First-principles data

Task: estimate the DFT (PBEsol) result for VNbTa4N6 in P-6 ((1,1) superlattice).
Answer: volume 10.9 Å³ per atom

Q: What does r2SCAN+rVV10 give for MoReW2Se8 in P-6m2 ((1,1) superlattice) (remark: doubtful: it includes the strain energy of another functional's geometry)?
A: The formation energy is -0.51 eV per atom.

Q: What does PBE+D3(BJ) give for an ultrathin sheet of ZrSeTe (bilayer, 0° twist, Te at the hollow site)?
A: The binding energy of the two layers is 0.457 J/m².

Task: estimate the optB88-vdW result for Ga2Pd2La in P4/nmm.
Answer: density of states within about 0.4 eV of the Fermi level 0.677 states/eV per atom